Computed values

## Bi2CdTe4 (R-3m), temperature: 600, bands: hse06, doping: 19
Boltzmann transport with scattering in proportion to the density of states (r2SCAN's bands fitted to HSE06's, with spin-orbit coupling) results
S (ne = 10¹⁹ cm⁻³, T = 600 K, τ⁻¹ ∝ DOS): -81 μV K⁻¹
Seebeck coefficient α at nh = 10¹⁹ cm⁻³ and T = 600 K with relaxation time τ ∝ 1/DOS: -29 μV K⁻¹

## Nb2Mo2O11 (P-1)
r2SCAN+U results
magnetic moment per atom: 0.00 μB/atom

## Tl2SiF6 (P-3m1), (10-10) surface
r2SCAN+rVV10 results
surface energy σ: 0.30 J/m²

## Hf3ZrO8 (I-42m)
DFT-r2SCAN results
theoretical density: 9.37 g/cc
E_hull (compound itself excluded from the hull): 43 meV atom⁻¹
cohesion energy: 7.70 eV/atom

## Cu2MnIn (Fm-3m)
r2SCAN, Reuss's bound at 300 K results
r2SCAN Reuss-averaged bulk modulus at 300 K: 103.1 GPa

## CuGaSnTe4 (I-4)
DFT-HSE06 results
calculated smallest direct gap: 1.18 eV
theoretical density: 5.72 g/cc
E_hull (compound itself excluded from the hull): 6 meV atom⁻¹

## Cs2Ba2ZrSb2Te2 (P21/c), temperature: 300
Boltzmann equation in PET-MAD, on a structure that the potential relaxed and DFT didn't results
average phonon thermal conductivity at 300 K from Boltzmann transport with an ML potential: 0.26 W/mK
lattice contribution to the thermal conductivity at 300 K, maximum over all directions (Boltzmann transport, machine-learnt potential): 0.30 W/mK
MLIP-BTE phonon thermal conductivity at 300 K, minimised over all directions: 0.23 W/mK
ratio of κL along the most conductive direction to that along the least conductive at 300 K (Boltzmann transport, ML interatomic potential): 1.28
isotopically pure mean κL at 300 K (MLIP, BTE): 0.27 W/mK
mean ratio of phonon linewidth to phonon frequency at 300 K from the Boltzmann equation with MLIP force constants: 5.17 %

## Tl2ReTcS4 (P1)
G0W0 with spin-orbit coupling results
calculated E_gap: 1.11 eV

## GaAl4 (R-3m)
DFT-r2SCAN results
bulk modulus K: 85 GPa

## Ta2VMn3 (P-3m1)
DFT-r2SCAN results
magnetic moment per atom: 0.00 μB/atom

## YTa7O19 (P-6c2)
DFT-HSE06 results
calculated smallest direct gap: 4.83 eV

## Sc2GaSi (P21/m)
DFT-r2SCAN results
magnetic moment per atom: 0.00 μB/atom

## AgMgF5 (P-1)
DFT-r2SCAN results
bulk modulus K: 39 GPa

## SnAs2(101) (Pnnm)
DFT-r2SCAN results
work function: 4.79 eV

## MgAlNOF6 (Ima2)
r2SCAN+rVV10 results
theoretical density: 2.64 g/cc
E_hull (compound itself excluded from the hull): -12 meV atom⁻¹
cohesion energy: 4.74 eV/atom

## Rb2HfO3 (Pnma)
r2SCAN0 results
static dielectric constant κ: 5.9